First-principles data

[GGA-PBEsol] (101) surface of α-cristobalite SiO2 with 4.9 Q³ silanols/nm², band of the wag of CH2 bonded to C and N (one mode per cell) at the reacting site before the step O-Hf(NEtMe)(OH)2* + H2O → O-Hf(OH)3* + HNEtMe (earlier: Hf(NEtMe)4 binds at O-H and loses NEtMe as HNEtMe, then H2O replaces the grafted group's NEtMe with OH, releasing HNEtMe (twice)), 1.6 nm² cell (remark: not checked against measurements; rough, from few k-points): IR band intensity per simulation cell (sum over both field directions parallel to the surface) = 2.7 km/mol